Formula; Space group; System; Theory; Remark; Result
As₂Cu₄Y; P4₂/mnm; (1 0 0) surface plane, film 3.7 angstroms in thickness; GGA-PBEsol; -; E_surf 1.30 J m⁻²
Au₄BaMg₆; P6̄m2; -; vdW-DF3-opt1; -; electronic density of states near the Fermi level (within about 0.4 eV) 0.490 states/eV per atom
Mo₃Se₆Te₂V; Cm; point defect W_Mo (next to 6 Se), 1 in every 6 substituted; r2SCAN+rVV10; -; electronic density of states near the Fermi level (within about 0.4 eV) 0.441 states/eV per atom
Nb6IrSn; Pm-3; Sb substituting for Sn, 1 in 4; HSE; doubtful: it includes the strain energy of another functional's geometry; energy of substitution -0.24 eV
As₆BGa₄In; P4̄m2; point defect Sn_In, 1 in every 4 substituted; r²SCAN; -; "lattice parameter along the a axis 3.953 Å; lattice parameter c 16.98 Å; doped-site bond distance d_avg, averaged over the 4 nearest neighbours 2.606 Å; volume change per atom 0.539 %"
B₂O₉S₂; -; point defect V_O⁰ (site 5 of 5) in a sheet, 52-atom supercell; r²SCAN; doubtful; conduction band minimum below the vacuum level 2.61 eV
Al₃Sc₂Zn; P6₃/mmc; -; r²SCAN; -; "lattice parameter along the a axis 5.344 Å; lattice parameter c 8.532 Å"
HgISbTe; Cm; point defect In_Hg, 1 in every 6 substituted; DFT-LDA; doubtful: it includes the strain energy of another functional's geometry; energy of substitution 0.41 eV
C₈Ge₄Si₃Sn; Fmm2; -; DFT-LDA; doubtful: it includes the strain energy of another functional's geometry; E_form 0.24 eV/atom
O₈TiV₃; Pm; point defect Vac_O⁰ (site 4 of 8), 24-atom supercell; HSE; -; "calculated largest spacing between adjacent energy levels near the Fermi level 1.392 eV; calculated ε(lowest unoccupied) − ε(highest occupied) 0.613 eV; total magnetic moment per cell 8 μ_B; maximum spin magnetic moment on a single atom 1.439 μ_B"
Al₈C₃N₄; R3̄m; point defect Se_C (4-fold site), 1 in every 12 substituted; GGA-PBEsol; -; electronic density of states near the Fermi level (within about 0.4 eV) 0.058 states/eV per atom
Heusler InMgNi₂; Fm3̄m; (1 1 0) surface plane, film 6.5 angstroms in thickness; GGA-PBEsol; -; electronic density of states near the Fermi level (within about 0.2 eV) 0.648 states/eV per atom